Calculated properties

crystal, case, functional, remark, harmonic wavenumber [cm-1]
amorphous SiO2 with 4.1 OH per nm², "band of the Si-O stretch of OH bonded to Hf and Si (one mode per cell) at the reacting site before the step O-H* + O-Hf(OMe)3* → (O)2Hf(OMe)2* + MeOH (earlier: Hf(OMe)4 monomer binds at O-H and loses OMe as MeOH), 1.5 nm² cell", rev-vdW-DF2, "such values missed their lab check in r2SCAN+rVV10; one small patch, and a learned potential made the glass", 833